First-principles data

| Formula | System | Functional | Remark | Result |
|---|---|---|---|---|
| bare GaAs (110) substrate | surface Ga atom (bonded to 3 As, and to F of the adsorbate; 0.2 Å below the adsorbate-free surface's top heavy atom) beside reacted XeF2 (split into Xe (with no bond to the surface), F (on Ga) and F (on As)), surface coverage 0.74 nm⁻² | PBEsol ΔSCF on r2SCAN+rVV10 geometries | its lab check passed, but had no case like this; other products may be lower | Ga 2p3/2 BE shift from the substrate signal -0.05 eV |
| amorphous In-Ga-Zn oxide (In:Ga:Zn = 3:1:1) | Ga atom (bonded to 4 O; 2.91 Å from the defect) at an O vacancy holding one H (charge +1; as H on metal; the missing O was bonded to 3 In and 1 Zn; nearest metals In at 2.1 Å, In at 2.2 Å, Zn at 2.2 Å, In at 2.4 Å and Ga at 2.9 Å) | DFT-r2SCAN | not checked against measurements; a learned potential made the glass; without the cell's charged background, about 0.2 eV higher per unit of positive charge; with the core hole its sign may differ | initial-state Ga 1s core-level binding energy shift relative to the Ga average in the defect-free film -0.20 eV; initial-state contribution to the Ga 1s binding energy shift, referenced to the same atom with no defect present 0.09 eV |
| step Si3H8* → SiH3SiHSiH3* + H* on Cl-precovered CsCl-type RuSi(110) (Ru/Si termination, 7.2 Cl nm⁻²) | slab cell with a surface area of 0.97 nm² | harmonic transition-state theory on r2SCAN+rVV10//rev-vdW-DF2 | the same calculation in rev-vdW-DF2 missed its lab check on clean surfaces' barriers; the barrier may be too high, as the path starts above the reactants' lowest state; the surface itself rearranges; any barrier to entering the layer is left out | log10(sr) at 300 °C, with sr the reactive sticking coefficient without blocking by the layer 0.0 |
| the reaction CH3CH2CH2C* → CH3CH2CHC* + H* on Ni/Si-terminated NiSi(010) (axes b < a < c) | - | rev-vdW-DF2 | not checked against measurements | reaction energy relative to isolated adsorbed species, without coadsorbate interactions -0.20 eV |
| gaseous ZnCl(NEt2) | name: chloro(diethylamido)zinc | G0W0@ωB97X-D3(BJ)//ωB97X-D3(BJ) | not checked against measurements | binding energy of occupied level 14, counted from the highest, with levels of like energy grouped 17.6 eV; binding energy of occupied level 15, counted from the highest, with levels of like energy grouped 19.7 eV; binding energy of occupied level 16, counted from the highest, with levels of like energy grouped 20.4 eV; binding energy of occupied level 17, counted from the highest, with levels of like energy grouped 23.1 eV; binding energy of occupied level 18, counted from the highest, with levels of like energy grouped 24.2 eV; binding energy of occupied level 19, counted from the highest, with levels of like energy grouped 24.7 eV |
| amorphous HfO2 with a surface fluorine density of 6.7 nm⁻² | C atom (bonded to H and 2 C; one of 5 alike) of intact adsorbed aniline, surface coverage 0.84 nm⁻² | PBEsol ΔSCF on r2SCAN+rVV10 geometries | not checked against measurements; one small patch, and a learned potential made the glass; the surface is metastable, as it has a lower form | ΔEB C 1s vs. gas-phase aniline C bonded to H and 2 C, mean over 5 such atoms 0.72 eV |
| amorphous oxide of In and Zn in the atomic ratio 1:5 | O atom (bonded to 2 In and 2 Zn; 3.45 Å from the defect) at an O vacancy with one H 2.2 Å away (charge -1; as H on metal; the missing O was bonded to 4 Zn; the metals nearest to the vacant site are Zn at 1.6 Å, Zn at 1.6 Å, Zn at 1.9 Å, Zn at 2.3 Å and Zn at 3.4 Å) | LAK on r2SCAN geometries | such values missed their lab check; a learned potential made the glass; it may ionize in a larger cell; metals trap two of the electrons, and in HSE06 such forms are almost never as stable as charge +1 | NQCC C_Q for ¹⁷O 1.99 MHz |
| amorphous Ga-Zn oxide (Ga:Zn = 1:1) | Zn atom (bonded to 5 O; 3.80 Å from the defect) at an O vacancy holding one H (charge -1; as H on metal; the missing O was bonded to 2 Ga and 1 Zn; nearest metals Ga at 1.8 Å, Ga at 1.8 Å, Zn at 2.4 Å, Zn at 3.0 Å and Zn at 3.3 Å) | LAK on r2SCAN geometries | such values missed their lab check; a learned potential made the glass; metals trap two of the electrons | ⁶⁷Zn C_Q -31.0 MHz |
| H on tetragonal MoSi2(112), Si-terminated and precovered with 4.0 PF3 fragments/nm² | slab cell with a surface area of 1.24 nm² | rev-vdW-DF2 | the surface itself rearranges; the layer rearranges into a lower form than its reference; an adsorbed state may be short-lived; the layer has a lower arrangement that the search missed; the search may have missed a lower arrangement of the layer | net QTAIM charge on the adsorbate -0.61 e; work function change upon adsorption, ΔΦ 0.08 eV; highest-frequency harmonic mode of the adsorbate 2013 cm⁻¹ |
| α-Al2O3 | substitutional Y impurity at the Al site neighboring interstitial O (Y_Al–O_i), charge -1, spin 1/2, about C1 symmetry, nucleus: O with 2 Al at 1.85 Å, 1 O at 1.86 Å and 1 Y at 2.18 Å, part of the defect, 1.86 Å from the atom with the most spin | PBEsol on HSE06 geometries | this charge is never the stable one | a_iso(¹⁷O) -83.6 MHz; anisotropic ¹⁷O hyperfine coupling constant b (A∥ = a + 2b) -71.0 MHz; ¹⁷O quadrupole coupling constant -5.18 MHz; Voronoi spin population of the atom 0.414 electrons |
| gas-phase dissociative ionization e⁻ + InMe2(NMe2) → InMe2 + NMe2⁺ (rearranged) + 2 e⁻ | - | r2SCAN-D4//ωB97X-D3(BJ) | not checked against measurements | thermodynamic threshold energy at 0 K 8.42 eV |
| interstitial H in amorphous In-Sn oxide (In:Sn = 5:1) | charge -1, as a hydroxyl whose O is bonded to Sn at 2.10 Å, In at 2.22 Å, In at 2.49 Å, with the next O 1.69 Å from H | DFT-r2SCAN | a learned potential made the glass; this method's wavenumbers just missed their lab check | harmonic O-H stretching frequency 3044 cm⁻¹; interatomic distance of the O–H bond 0.999 Å; Bader atomic charge of H 0.63 e |
| amorphous oxide of In and Zn in the atomic ratio 1:3 | O atom (bonded to 3 In and 1 Zn; 3.75 Å from the defect) at an O vacancy with one H 2.4 Å away (charge -1; as H on metal; the missing O was bonded to 1 In and 3 Zn; the metals nearest to the vacant site are In at 1.7 Å, Zn at 1.8 Å, Zn at 2.0 Å, Zn at 2.3 Å and In at 3.3 Å) | HSE06 on r2SCAN geometries | such values missed their lab check; a learned potential made the glass; it may ionize in a larger cell; metals trap two of the electrons, and in HSE06 such forms are almost never as stable as charge +1 | NQCC C_Q for ¹⁷O -2.38 MHz |
| bare rutile GeO2(110) | ordered monolayer of the thiol C10H5F17S (R-SH → RS* + H*, R = 1H,1H,2H,2H-perfluorodecyl, H* on a surface anion), Γ = 2.24 molecules nm⁻², 2/cell | r2SCAN+rVV10 on rev-vdW-DF2 geometries | not checked against measurements; sensitive to the slab's thickness | reaction energy per molecule relative to the uncoated surface and gas-phase molecules (negative = favorable) -2.47 eV |
| lone Sb adatom at a step of Cu(100) whose edge runs along a close-packed row | - | transition-state theory on PBEsol with r2SCAN+rVV10's prefactor | the same calculation in r2SCAN+rVV10 missed its lab check on barriers | interlayer mass-transport rate per path, hopping mechanism, downward, at 25 °C 1e-08 s⁻¹; interlayer mass-transport rate per path, hopping mechanism, downward, at 100 °C 0.00013 s⁻¹; interlayer mass-transport rate per path, hopping mechanism, downward, at 250 °C 6.0 s⁻¹; interlayer mass-transport rate per path, hopping mechanism, downward, at 400 °C 2300 s⁻¹ |
| layered hexagonal (held flat) ZnO with Be on 8.33% of the cation sites | clamped to the wurtzite phase's (0001) plane at +3% biaxial strain, one quasi-random Zn44Be4O48 cell | HSE06 on r2SCAN+rVV10 geometries | not checked against measurements | energy of the highest occupied state measured from the wurtzite film's, with the anions as the common reference 0.09 eV; CBM relative to the wurtzite film's CBM (anion-aligned) 0.32 eV |